Calculated properties

Cd1 S3 Zn2 in P63mc by DFT (PBEsol) -> E_f -0.74 eV per atom
B1 In1 Sb2 in P-4m2 by PET-MAD-S 1.6 (machine-learned potential) -> second-order elastic constant C44 40.53 GPa, ν (Hill average) 0.289, HV (empirical estimate) 4.574 GPa, vL (polycrystal) 4.126 km/s, aggregate shear-wave velocity VS 2.247 km/s, Debye temperature from elastic constants 253.4 K
Cu4Bi in I4/m by MACE-MPA-0 (machine-learned potential) (remark: without LO-TO splitting) -> maximum zone-center phonon frequency (no LO-TO splitting) 177 1/cm
BaFe2PAs in Fmm2 by DFT (PBEsol) -> cell volume per atom 18.0 Å³/atom